DFT results

Q: What does r2SCAN+rVV10 give for NaAl2Se3I (Cm, No. 8)?
A: The formation energy from the elements is -1.06 eV per atom.